Calculated properties

| crystal | space group | system | method | result |
|---|---|---|---|---|
| MgVGaO4 | Imma | Mn substituting for V, 1 in 4 | PBEsol | substitution energy 1.7 eV |
| trigonal Cd5ZnS2Se4(10-10) surface | P31m, trigonal | 12.6 Å film | r2SCAN | mean distance to the nearest neighbour 2.487 Å; distance between the film's outermost nuclei 10.80 Å; shortest distance between two atoms 2.427 Å |
| hexagonal KInO2(11-20) surface | P63/mmc, hexagonal | 8.3 Å film | HSE06 | calculated band gap 3.1 eV |
| orthorhombic WSi3O8 | C222, orthorhombic | - | CHGNet 0.3.0 (machine-learned potential) | volume 10 Å³/atom |